Relaxed structures from a DFT study of an N vacancy near the interface of Si3N4 on the polar faces of Al0.25Ga0.75N

They can include metastable forms and reference structures, such as a clean host or a free molecule. Learned potentials proposed many of the starting structures, and made any amorphous part.

A periodic cell (Al20Ga55H21N145Si50, charge +2, net moment 1 μB), relaxed in r2SCAN:
291
Lattice="11.4786 0 0 -0.4415 11.4701 0 -0.3003 -0.2072 23.7841" pbc="T T T"
H 7.264 10.293 0.007
N 10.229 1.186 0.492
N 0.062 6.574 0.606
N 9.195 4.395 0.682
N 7.015 1.965 0.771
N 3.867 2.699 0.825
N 0.778 3.495 0.849
N 6.113 5.016 0.785
N 10.585 9.654 0.821
N 4.341 11.048 0.766
N 1.663 0.395 0.936
N 3.117 5.788 0.919
N 8.325 7.355 0.907
N 5.261 8.024 0.91
N 2.143 8.874 0.858
N 7.492 10.402 0.987
Ga 8.762 2.481 1.251
Al 9.273 10.947 1.313
Ga 6.567 0.263 1.426
Ga 3.386 0.875 1.424
Al 0.435 1.653 1.371
Ga 5.715 3.169 1.404
Ga 10.969 4.829 1.432
Ga 1.818 7.027 1.408
Ga 10.157 7.839 1.351
Al 0.859 10.17 1.415
Ga 2.611 4.079 1.458
Ga 7.859 5.559 1.458
Al 4.773 6.255 1.456
Ga 7.005 8.616 1.539
Ga 3.919 9.312 1.499
N 9.239 10.926 3.228
N 0.376 1.74 3.276
N 8.802 2.506 3.252
N 10.976 4.824 3.333
N 10.113 7.829 3.3
N 0.872 10.065 3.324
N 6.541 0.197 3.368
N 3.506 0.944 3.372
N 5.675 3.311 3.356
N 2.589 4.047 3.403
N 7.837 5.538 3.374
N 4.828 6.318 3.372
N 1.748 7.096 3.387
N 6.958 8.601 3.445
N 3.906 9.311 3.42
Ga 1.701 0.433 3.917
Ga 10.111 1.232 3.936
Ga 7.009 2.005 3.93
Al 3.051 5.815 3.939
Ga 10.559 9.64 3.927
Ga 3.914 2.742 3.982
Ga 0.821 3.502 3.974
Ga 9.21 4.274 3.959
Al 6.095 5.048 3.971
Ga -0.024 6.593 3.998
Ga 8.341 7.334 3.979
Al 5.223 8.069 4.009
Al 2.146 8.847 3.997
Ga 7.467 10.424 3.961
Ga 4.354 11.135 4.026
N 1.699 0.459 5.891
N 10.104 1.228 5.888
N 6.988 1.959 5.899
N 3.894 2.748 5.926
N 0.778 3.539 5.927
N 9.252 4.297 5.906
N 6.104 5.044 5.857
N 2.998 5.839 5.858
N -0.031 6.553 5.949
N 8.335 7.357 5.914
N 5.19 8.128 5.888
N 2.164 8.847 5.898
N 10.542 9.648 5.878
N 7.425 10.454 5.915
N 4.367 11.128 5.98
Al 6.545 0.214 6.511
Ga 8.764 2.496 6.501
Ga 5.665 3.261 6.521
Ga 2.57 4.047 6.522
Al 10.982 4.795 6.522
Ga 7.871 5.554 6.488
Ga 4.772 6.32 6.511
Al 1.719 7.093 6.491
Ga 10.113 7.872 6.521
Ga 6.973 8.642 6.486
Al 3.89 9.365 6.511
Ga 0.837 10.146 6.54
Ga 9.218 10.918 6.52
Ga 3.454 0.966 6.558
Ga 0.391 1.734 6.556
N 6.526 0.224 8.417
N 8.751 2.505 8.444
N 10.978 4.787 8.424
N 7.814 5.559 8.428
N 1.713 7.1 8.385
N 6.929 8.632 8.437
N 3.906 9.336 8.406
N 3.416 1.014 8.532
N 0.42 1.703 8.537
N 5.614 3.299 8.484
N 2.601 4.015 8.486
N 4.811 6.329 8.475
N 10.093 7.917 8.469
N 0.848 10.203 8.519
N 9.218 10.927 8.473
Ga 9.18 4.312 9.015
Al 6.089 5.047 9.033
Ga -0.055 6.603 9.008
Ga 8.299 7.365 8.98
Al 5.201 8.102 9.006
Ga 7.433 10.422 9.019
Ga 4.297 11.139 9.031
Ga 10.087 1.247 9.093
Ga 6.966 2.015 9.05
Al 3.885 2.773 9.1
Ga 0.837 3.521 9.131
Ga 3.008 5.818 9.083
Ga 2.139 8.863 9.102
Al 1.716 0.459 9.174
Ga 10.562 9.703 9.157
N 6.096 5.039 10.931
N -0.06 6.646 10.936
N 8.3 7.402 10.908
N 5.184 8.118 10.914
N 10.066 1.317 11.043
N 7.005 2.006 11.016
N 3.878 2.796 11.018
N 9.147 4.317 10.951
N 2.946 5.854 11.039
N 7.443 10.431 10.98
N 4.251 11.059 10.985
N 1.7 0.462 11.134
N 0.803 3.509 11.142
N 2.156 8.811 11.082
N 10.565 9.769 11.177
Ga 6.955 8.638 11.442
Ga 6.471 0.195 11.478
Ga 10.926 4.86 11.49
Ga 7.826 5.642 11.546
Ga 4.756 6.305 11.539
Ga 10.063 7.929 11.537
Al 8.748 2.571 11.556
Ga 5.657 3.272 11.612
Al 1.633 7.07 11.645
Al 3.89 9.292 11.596
Ga 3.502 0.993 11.661
Al 0.346 1.722 11.661
Ga 9.153 11.036 11.699
Ga 2.573 4.088 11.816
Ga 0.932 10.113 11.886
H 0.233 1.519 13.244
N 6.244 -0.03 13.327
H 4.038 1.176 13.276
N 8.793 2.882 13.38
N 10.667 5.179 13.405
N 9.919 7.879 13.431
N 7.985 5.853 13.488
N 5.006 6.214 13.451
N 1.315 7.092 13.513
N 6.944 8.609 13.489
N 3.989 8.726 13.572
N 5.573 3.217 13.679
N 2.91 4.362 13.713
N 8.543 11.325 13.715
H -0.129 4.538 13.834
H 6.539 3.461 13.925
Si 9.006 4.546 13.891
N 1.569 9.744 13.869
Si -0.325 6.838 14.001
Si 8.367 7.477 14.016
H 4.078 9.653 14.014
Si 6.989 10.446 14.029
Si 5.401 7.734 14.071
H 0.44 2.689 14.226
Si 4.535 4.724 14.203
Si 5.607 1.323 14.272
Si 2.323 8.236 14.331
H 9.32 10.91 14.277
Si 8.728 1.577 14.53
N 0.515 3.366 15.004
Si 2.136 3.943 15.2
Si 0.978 10.484 15.22
N 7.159 1.496 15.258
N 1.688 0.69 15.458
N 9.076 4.261 15.546
N 10.736 10.65 15.529
N 4.813 0.583 15.696
N 10.072 1.728 15.661
N 10.896 6.779 15.709
N 8.338 7.91 15.709
N 6.725 10.279 15.709
N 3.356 2.855 15.776
N 5.556 7.732 15.799
Si 10.49 3.362 15.93
N 4.652 5.098 15.931
N 2.788 7.766 16.03
Si -0.018 0.81 16.08
Si 3.197 1.223 16.145
H 8.971 5.056 16.162
Si 6.507 0.308 16.345
Si 6.904 8.682 16.34
N 1.801 5.147 16.448
Si 4.246 6.783 16.439
Si 9.711 7.645 16.695
Si 0.232 5.673 16.771
N 1.207 9.674 16.834
Si 4.388 3.64 16.909
H 6.479 2.676 17.081
Si -0.402 10.211 17.165
N 10.887 4.164 17.364
Si 1.794 8.226 17.526
N 5.6 2.605 17.596
H 6.839 6.221 17.721
N -0.085 0.366 17.836
N 2.801 1.222 17.814
N 10.211 8.944 17.791
N 9.439 6.476 17.903
N 7.069 0.409 18.006
N 0.671 6.827 18.016
N 7.129 8.963 17.99
H 2.362 0.374 18.136
Si 2.499 5.391 18.079
N 3.82 6.548 18.106
N 3.3 3.924 18.191
Si 7.981 6.067 18.649
Si 7.484 10.541 18.707
Si 9.931 3.902 18.806
Si 2.614 2.55 18.862
Si 5.926 1.42 18.957
N 9.636 2.225 19.034
N 8.27 4.464 19.14
Si 10.723 6.59 19.088
Si 10.455 0.735 19.284
H 8.655 2.123 19.27
N 2.074 8.579 19.324
N 9.086 10.726 19.363
Si 6.71 8.312 19.542
Si 10.18 9.312 19.528
N 5.061 0.012 19.733
Si 4.534 6.513 19.715
N 1.156 2.849 19.796
N 10.856 5.017 19.765
N 2.051 5.562 19.813
N 5.442 5.014 20.037
N 5.091 8.121 19.977
N 3.759 2.322 20.091
N 7.63 6.991 20.074
N 6.366 2.576 20.215
N 10.123 7.744 20.181
N 6.769 9.943 20.151
Si 7.09 4.124 20.314
N 2.214 0.272 20.366
Si 0.852 4.463 20.421
Si 2.075 7.183 20.439
Si 1.783 10.011 20.393
N 0.048 9.881 20.466
Si 4.845 3.457 20.599
Si 4.924 9.867 20.605
Si 3.841 0.727 20.666
Si 1.153 1.502 20.961
H -0.301 10.715 20.962
N 11.027 0.869 21.065
Si 8.855 7.409 21.311
N 3.257 9.871 21.45
H 0.469 8.26 21.631
N 0.922 7.347 21.754
Si 7.375 10.171 21.77
N 8.4 0.352 22.029
N 7.375 4.375 22.035
N 0.712 4.761 22.136
N 8.362 8.826 22.091
N 9.609 6.037 22.226
N 5.625 10.175 22.236
N 4.142 0.924 22.339
N 4.522 3.689 22.27
H 7.602 0.865 22.423
Si 9.85 1.247 22.414
N 1.71 2.269 22.404
N 10.126 3.018 22.38
H 5.495 6.16 22.429
Si -0.125 6.193 22.614
Si 8.988 4.404 22.701
Si 5.786 4.764 22.83
Si 4.129 10.812 22.81
Si 3.467 2.403 22.889
Si 0.391 3.298 22.919
H 1.904 8.62 23.623
H 10.22 9.425 23.58
H 7.975 7.267 23.678
H 4.985 7.869 23.673

A periodic cell (Al20Ga55H21N145Si50, charge +2, net moment 1 μB), relaxed in r2SCAN:
291
Lattice="11.4786 0 0 -0.4415 11.4701 0 -0.3003 -0.2072 23.7841" pbc="T T T"
H 7.246 10.315 0.025
N 10.213 1.195 0.482
N 0.049 6.605 0.557
N 9.186 4.399 0.683
N 7.003 1.972 0.773
N 3.854 2.708 0.826
N 0.767 3.509 0.834
N 6.098 5.022 0.771
N 2.132 8.889 0.844
N 10.573 9.671 0.821
N 4.315 11.073 0.78
N 1.648 0.411 0.932
N 3.11 5.799 0.925
N 8.314 7.364 0.912
N 5.252 8.037 0.91
N 7.476 10.416 1.003
Ga 8.748 2.491 1.254
Ga 10.147 7.852 1.342
Al 9.259 10.958 1.316
Ga 6.549 0.275 1.437
Ga 3.367 0.89 1.44
Al 0.42 1.669 1.363
Ga 5.704 3.18 1.405
Ga 10.963 4.85 1.414
Ga 1.805 7.04 1.386
Al 0.849 10.184 1.412
Ga 2.597 4.092 1.455
Ga 7.846 5.568 1.45
Al 4.767 6.266 1.452
Ga 6.995 8.624 1.546
Ga 3.908 9.323 1.5
N 9.233 10.936 3.231
N 0.367 1.754 3.272
N 8.796 2.516 3.254
N 10.971 4.84 3.319
N 10.108 7.839 3.295
N 0.866 10.077 3.322
N 6.533 0.207 3.377
N 3.495 0.956 3.382
N 5.669 3.322 3.357
N 2.582 4.057 3.401
N 7.831 5.547 3.369
N 4.825 6.328 3.371
N 1.74 7.109 3.374
N 3.9 9.32 3.422
N 6.953 8.611 3.451
Ga 1.689 0.444 3.921
Ga 10.104 1.242 3.938
Ga 7.003 2.016 3.934
Al 3.045 5.829 3.932
Ga 10.554 9.648 3.929
Ga 3.907 2.756 3.986
Ga 0.812 3.516 3.97
Ga 9.206 4.288 3.955
Al 6.091 5.06 3.974
Ga -0.028 6.606 3.995
Ga 8.337 7.342 3.979
Al 5.219 8.079 4.013
Al 2.139 8.856 3.996
Ga 7.462 10.432 3.968
Ga 4.346 11.144 4.032
N 1.693 0.466 5.894
N 10.101 1.237 5.891
N 6.989 1.968 5.902
N 3.894 2.76 5.93
N 0.775 3.551 5.926
N 9.252 4.309 5.905
N 6.107 5.054 5.861
N 2.997 5.852 5.856
N -0.032 6.564 5.949
N 8.336 7.365 5.917
N 5.191 8.136 5.893
N 2.162 8.856 5.9
N 10.54 9.655 5.882
N 7.425 10.46 5.921
N 4.366 11.134 5.985
Al 6.547 0.221 6.514
Ga 8.765 2.508 6.504
Ga 5.669 3.271 6.524
Ga 2.568 4.06 6.521
Al 10.981 4.809 6.527
Ga 7.874 5.565 6.498
Ga 4.773 6.329 6.515
Al 1.718 7.102 6.495
Ga 10.113 7.879 6.531
Ga 6.975 8.647 6.496
Al 3.89 9.37 6.517
Ga 0.834 10.152 6.545
Ga 9.218 10.926 6.527
Ga 3.451 0.973 6.553
Ga 0.387 1.745 6.557
N 6.532 0.229 8.419
N 8.757 2.519 8.448
N 10.982 4.802 8.431
N 7.822 5.57 8.442
N 1.716 7.109 8.392
N 6.937 8.634 8.45
N 3.912 9.337 8.415
N 3.418 1.016 8.523
N 0.42 1.714 8.537
N 5.625 3.306 8.486
N 2.604 4.025 8.487
N 4.819 6.336 8.481
N 10.098 7.922 8.482
N 0.847 10.206 8.527
N 9.222 10.935 8.481
Ga 9.188 4.322 9.032
Al 6.097 5.055 9.043
Ga -0.048 6.613 9.03
Ga 8.308 7.373 9.009
Al 5.211 8.106 9.024
Ga 7.437 10.425 9.029
Ga 4.304 11.145 9.027
Ga 10.086 1.258 9.1
Ga 6.976 2.018 9.057
Al 3.893 2.775 9.081
Ga 0.837 3.532 9.13
Ga 3.017 5.831 9.086
Ga 2.143 8.869 9.112
Al 1.717 0.467 9.165
Ga 10.559 9.707 9.173
N 6.108 5.041 10.943
N 8.321 7.41 10.945
N 5.198 8.121 10.94
N 7.023 1.999 11.025
N 3.894 2.785 10.987
N 9.164 4.329 10.97
N 2.963 5.866 11.043
N -0.04 6.657 10.964
N 7.452 10.431 10.986
N 4.26 11.062 10.979
N 1.7 0.472 11.123
N 10.067 1.332 11.051
N 0.809 3.518 11.142
N 2.163 8.82 11.097
N 10.558 9.772 11.198
Ga 6.481 0.186 11.49
Ga 10.941 4.875 11.523
Ga 6.971 8.645 11.482
Ga 3.506 0.993 11.633
Al 8.755 2.588 11.583
Ga 5.668 3.26 11.601
Ga 7.837 5.645 11.572
Ga 4.772 6.305 11.567
Ga 10.086 7.93 11.595
Al 3.901 9.301 11.602
Al 0.349 1.73 11.654
Al 1.654 7.076 11.674
Ga 9.149 11.055 11.716
Ga 2.599 4.079 11.764
Ga 0.923 10.128 11.875
H 0.22 1.503 13.232
N 6.22 -0.094 13.332
H 4.038 1.152 13.259
N 8.781 2.925 13.413
N 10.696 5.199 13.451
N 8.001 5.866 13.513
N 5.021 6.197 13.489
N 9.966 7.864 13.506
N 6.962 8.609 13.527
N 5.588 3.175 13.632
N 2.974 4.297 13.635
N 1.36 7.107 13.559
N 3.973 8.742 13.603
N 8.968 -0.098 13.712
H 6.56 3.375 13.89
H -0.114 4.528 13.862
Si 9.025 4.575 13.938
N 1.488 9.779 13.853
Si 8.386 7.484 14.042
H 4.114 9.678 14.019
Si -0.265 6.833 14.091
Si 5.382 7.72 14.113
Si 7.001 10.464 14.083
H 0.398 2.632 14.221
Si 4.588 4.665 14.179
Si 5.557 1.242 14.258
Si 2.307 8.321 14.333
H 9.302 10.967 14.293
Si 8.689 1.613 14.551
N 0.522 3.341 14.964
Si 2.157 3.857 15.062
N 7.111 1.496 15.241
Si 0.802 10.479 15.182
N 1.55 0.663 15.438
N 10.566 10.671 15.52
N 9.145 4.334 15.604
N 4.744 0.472 15.665
N 10.03 1.8 15.691
N 3.316 2.681 15.655
N 8.379 7.885 15.742
N -0.419 6.802 15.847
N 5.572 7.856 15.81
N 6.802 10.344 15.775
N 4.734 4.779 15.923
Si 10.545 3.416 15.959
Si -0.117 0.823 16.093
Si 3.092 1.09 16.093
N 2.717 8.016 16.093
H 9.059 5.138 16.21
N 1.956 5.213 16.196
Si 6.473 0.397 16.437
Si 6.974 8.728 16.353
Si 9.746 7.604 16.736
Si 4.506 3.261 16.753
N 1.035 9.759 16.808
Si 0.477 5.673 16.898
Si 4.257 7.998 16.909
Si 3.455 5.33 17.024
Si -0.567 10.237 17.155
H 6.595 2.729 17.427
N 11.065 4.179 17.396
N 5.702 2.232 17.491
Si 1.671 8.406 17.545
H 6.878 6.066 17.693
N -0.189 0.364 17.84
N 2.741 1.26 17.768
N 10.145 8.937 17.828
N 9.454 6.432 17.931
N 3.502 3.934 18.005
N 4.012 6.625 17.965
N 7.07 8.846 18.038
N 7.101 0.295 18.091
H 2.354 0.448 18.228
N 0.746 6.91 18.245
Si 7.985 6.015 18.666
Si 2.713 2.655 18.767
Si 7.434 10.403 18.779
Si 10.116 3.926 18.875
Si 5.956 1.255 19.045
N 9.698 2.263 19.028
Si 10.667 6.606 19.146
H 8.706 2.238 19.24
N 8.417 4.466 19.241
Si 10.395 0.721 19.299
N 2.063 8.751 19.272
N 9.023 10.701 19.433
Si 6.534 8.158 19.578
Si 10.12 9.322 19.564
Si 4.314 6.26 19.666
N 5.029 -0.095 19.777
N 1.339 2.991 19.802
N -0.375 5.082 19.781
N 3.871 2.271 19.96
N 5.457 4.906 19.995
N 7.551 6.903 20.092
Si 1.693 7.248 20.059
N 4.918 7.926 20.094
N 6.45 2.511 20.183
N 2.602 5.813 20.187
N 9.992 7.763 20.184
N 6.676 9.78 20.197
N 2.184 0.309 20.344
Si 7.14 4.089 20.315
Si 1.735 10.062 20.446
Si 1.184 4.611 20.468
N -0.002 9.893 20.503
Si 3.822 0.712 20.643
Si 4.924 3.369 20.598
Si 4.822 9.734 20.674
Si 1.164 1.579 20.915
N 11.031 0.919 21.026
H -0.35 10.738 20.986
Si 8.758 7.366 21.325
N 0.751 7.37 21.544
H 0.233 8.251 21.483
N 3.172 9.874 21.513
Si 7.305 10.096 21.797
N 8.389 0.288 22.03
N 7.36 4.335 22.043
N 4.535 3.638 22.248
N 0.771 4.799 22.159
N 9.582 5.999 22.192
N 8.276 8.752 22.156
N 4.116 0.93 22.316
N 5.558 10.128 22.275
H 7.602 0.811 22.439
Si 9.836 1.244 22.406
N 1.706 2.29 22.387
N 10.123 3.025 22.371
H 5.472 6.131 22.386
Si -0.154 6.2 22.552
Si 8.973 4.386 22.701
Si 5.773 4.748 22.812
Si 4.079 10.82 22.827
Si 3.456 2.401 22.894
Si 0.39 3.325 22.899
H 1.907 8.657 23.607
H 10.215 9.44 23.58
H 7.956 7.31 23.686
H 4.98 7.888 23.674

A periodic cell (Al20Ga55H21N145Si50, charge -1), relaxed in r2SCAN:
291
Lattice="11.4786 0 0 -0.4415 11.4701 0 -0.3003 -0.2072 23.7841" pbc="T T T"
H 7.24 10.328 0.017
N 10.191 1.195 0.481
N 0.022 6.609 0.561
N 9.159 4.398 0.687
N 6.984 1.977 0.782
N 3.825 2.71 0.825
N 0.739 3.509 0.842
N 6.078 5.027 0.762
N 2.114 8.891 0.832
N 10.553 9.672 0.811
N 4.3 11.084 0.781
N 1.628 0.41 0.941
N 3.09 5.801 0.941
N 8.291 7.367 0.914
N 5.232 8.041 0.899
N 7.457 10.421 1
Ga 8.735 2.491 1.24
Ga 10.127 7.85 1.328
Al 9.24 10.963 1.301
Ga 6.527 0.278 1.424
Ga 3.352 0.894 1.428
Al 0.396 1.67 1.353
Ga 5.679 3.188 1.384
Ga 2.57 4.09 1.444
Ga 10.937 4.857 1.404
Ga 7.822 5.568 1.438
Al 4.753 6.267 1.438
Ga 1.778 7.042 1.368
Al 0.83 10.181 1.401
Ga 6.976 8.631 1.53
Ga 3.891 9.331 1.483
N 8.783 2.512 3.249
N 9.22 10.934 3.22
N 0.351 1.75 3.267
N 5.654 3.32 3.346
N 10.956 4.84 3.313
N 10.094 7.839 3.286
N 0.853 10.072 3.313
N 6.521 0.206 3.368
N 3.483 0.954 3.375
N 2.569 4.054 3.394
N 7.816 5.545 3.361
N 4.816 6.328 3.361
N 1.727 7.11 3.364
N 6.939 8.612 3.439
N 3.889 9.319 3.409
Ga 1.678 0.441 3.91
Ga 10.09 1.238 3.934
Ga 6.989 2.014 3.925
Ga 9.192 4.284 3.947
Al 3.034 5.827 3.913
Ga 10.539 9.647 3.92
Ga 3.896 2.753 3.979
Ga 0.799 3.514 3.959
Al 6.079 5.056 3.964
Ga -0.041 6.606 3.984
Ga 8.322 7.341 3.967
Al 5.208 8.078 4.003
Al 2.13 8.853 3.986
Ga 7.449 10.432 3.96
Ga 4.336 11.143 4.025
N 6.101 5.044 5.847
N 2.993 5.844 5.838
N 1.689 0.46 5.88
N 10.092 1.227 5.885
N 6.982 1.96 5.893
N 3.891 2.752 5.919
N 0.771 3.545 5.91
N 9.245 4.302 5.894
N -0.037 6.56 5.933
N 8.329 7.361 5.901
N 5.186 8.131 5.88
N 2.159 8.852 5.886
N 10.53 9.652 5.868
N 7.418 10.456 5.909
N 4.365 11.13 5.974
Al 6.545 0.214 6.523
Ga 0.382 1.739 6.549
Ga 8.757 2.5 6.505
Ga 5.665 3.262 6.529
Ga 2.565 4.053 6.517
Al 10.978 4.802 6.513
Ga 7.866 5.56 6.493
Ga 4.769 6.321 6.509
Al 1.716 7.096 6.484
Ga 10.105 7.875 6.524
Ga 6.972 8.645 6.497
Al 3.889 9.367 6.514
Ga 0.825 10.145 6.54
Ga 9.207 10.916 6.537
Ga 3.449 0.965 6.554
N 6.539 0.22 8.423
N 8.758 2.507 8.442
N 10.989 4.791 8.403
N 7.821 5.559 8.425
N 1.722 7.098 8.37
N 6.943 8.63 8.435
N 3.92 9.333 8.399
N 3.421 1.006 8.511
N 0.419 1.706 8.512
N 5.63 3.291 8.482
N 2.61 4.011 8.473
N 4.825 6.32 8.461
N 10.097 7.916 8.46
N 0.841 10.194 8.504
N 9.212 10.917 8.483
Ga 9.197 4.318 9.021
Ga -0.049 6.606 9.012
Ga 8.309 7.365 9.019
Al 5.222 8.094 9.021
Ga 10.09 1.24 9.099
Ga 6.981 2.005 9.085
Al 3.897 2.761 9.098
Ga 0.841 3.522 9.128
Al 6.102 5.041 9.052
Ga 3.022 5.819 9.086
Ga 2.15 8.864 9.102
Ga 7.428 10.409 9.083
Ga 4.311 11.14 9.056
Al 1.715 0.455 9.157
Ga 10.558 9.694 9.189
N 9.193 4.324 10.938
N 6.121 5.017 10.942
N -0.036 6.647 10.924
N 8.334 7.388 10.925
N 5.214 8.095 10.897
N 10.079 1.305 11.033
N 7.048 1.995 11.047
N 3.904 2.771 10.99
N 2.968 5.851 11.027
N 7.438 10.412 11.038
N 4.271 11.061 10.987
N 1.681 0.455 11.067
N 0.821 3.505 11.124
N 2.176 8.816 11.059
N 10.557 9.755 11.198
Ga 10.965 4.875 11.522
Ga 6.475 0.177 11.576
Al 0.361 1.711 11.643
Al 8.798 2.588 11.565
Ga 5.67 3.239 11.627
Ga 7.855 5.626 11.587
Ga 4.784 6.296 11.576
Al 1.653 7.075 11.639
Ga 10.088 7.906 11.611
Ga 6.973 8.601 11.585
Al 3.932 9.28 11.581
Ga 3.468 0.97 11.703
Ga 2.612 4.067 11.784
Ga 9.141 11.037 11.752
Ga 0.939 10.124 11.876
H 0.265 1.506 13.221
H 3.645 1.096 13.264
N 6.158 0.043 13.406
N 9.002 2.956 13.361
N 10.795 5.212 13.447
N 8.069 5.758 13.5
N 4.998 6.155 13.474
N 1.355 7.15 13.482
N 9.964 7.818 13.503
N 6.958 8.276 13.469
N 4.052 8.741 13.489
N 5.605 3.18 13.698
N 2.971 4.289 13.65
N 9.097 0.031 13.752
N 1.54 9.818 13.796
H 6.575 3.448 13.907
H -0.008 4.548 13.863
Si 9.164 4.57 13.93
H 4.21 9.668 13.916
Si 8.366 7.408 14.026
Si -0.224 6.853 14.111
Si 5.439 7.676 14.095
Si 4.572 4.681 14.208
Si 2.381 8.323 14.235
H 0.471 2.647 14.287
H 9.374 10.991 14.317
Si 5.687 1.377 14.445
Si 8.908 1.74 14.546
Si 7.038 11.219 14.454
N 0.574 3.394 14.988
N 7.334 1.425 15.116
Si 2.19 3.913 15.116
Si 0.916 10.531 15.155
N 1.569 0.736 15.416
N 9.227 4.305 15.594
N 10.682 10.625 15.559
N 4.721 0.513 15.707
N 3.361 2.749 15.708
N 8.429 7.819 15.737
N 10.151 1.827 15.762
N 5.586 7.803 15.811
N 2.808 8.009 15.841
N 6.778 10.245 15.775
N 4.739 4.831 15.937
N -0.383 6.8 15.875
Si 10.649 3.452 16.023
Si 3.079 1.17 16.126
Si -0.061 0.782 16.151
H 9.047 5.085 16.212
N 1.968 5.263 16.242
Si 7.014 8.627 16.302
Si 5.338 10.833 16.73
Si 4.542 3.344 16.835
Si 9.787 7.58 16.76
Si 4.22 8.158 16.843
N 1.258 9.908 16.809
H 6.439 2.081 16.926
Si 3.483 5.424 17.03
Si 0.519 5.754 17.006
Si -0.387 10.177 17.184
N 11.087 4.207 17.468
N 5.708 2.372 17.581
Si 2.349 8.923 17.607
H 6.803 6.054 17.692
N 2.652 1.337 17.785
N 10.269 8.907 17.84
N -0.139 0.303 17.883
N 9.395 6.417 17.945
N 3.495 4.013 18.045
N 4.078 6.692 17.955
N 7.084 8.801 18.02
N 7.005 0.208 18.064
H 2.169 0.561 18.214
H 8.759 2.11 18.482
N 0.625 6.745 18.456
Si 7.918 5.99 18.651
Si 2.674 2.733 18.775
Si 7.407 10.385 18.761
Si 10.06 3.882 18.902
Si 5.977 1.266 18.99
N 9.644 2.202 18.978
N 8.347 4.426 19.204
Si 10.567 6.506 19.214
Si 10.366 0.683 19.287
N 1.954 8.814 19.372
N 9.003 10.664 19.42
Si 6.494 8.143 19.56
Si 10.12 9.292 19.563
Si 4.252 6.283 19.65
N 4.978 -0.077 19.783
N 1.28 3.012 19.806
N 10.927 4.975 19.932
Si 1.563 7.232 19.915
N 3.765 2.315 20.012
N 5.416 4.908 20.031
N 7.489 6.874 20.099
N 4.878 7.952 20.111
N 6.377 2.477 20.236
N 2.549 5.835 20.181
N 9.914 7.744 20.192
N 6.646 9.761 20.186
Si 7.092 4.043 20.292
N 2.132 0.301 20.379
Si 1.116 4.629 20.475
Si 3.774 0.737 20.631
Si 4.876 3.372 20.608
N -0.086 9.886 20.627
Si 1.661 10.055 20.557
Si 4.782 9.742 20.668
Si 1.128 1.596 20.902
N 10.983 0.958 21.008
H -0.458 10.728 21.079
Si 8.687 7.362 21.325
N 0.68 7.343 21.51
H 0.155 8.22 21.463
N 3.136 9.881 21.583
Si 7.266 10.087 21.778
N 8.367 0.277 22.028
N 7.332 4.314 22.038
N 0.748 4.807 22.193
N 9.523 6.011 22.234
N 8.208 8.735 22.188
N 4.08 0.945 22.319
N 4.497 3.653 22.271
N 5.537 10.153 22.276
H 7.563 0.816 22.371
Si 9.801 1.256 22.371
N 1.661 2.29 22.396
N 10.087 3.029 22.392
H 5.468 6.151 22.398
Si -0.195 6.21 22.531
Si 8.937 4.392 22.694
Si 5.752 4.754 22.787
Si 4.054 10.836 22.816
Si 3.419 2.411 22.882
Si 0.355 3.331 22.901
H 1.892 8.659 23.594
H 10.199 9.437 23.57
H 7.939 7.322 23.687
H 4.961 7.894 23.662
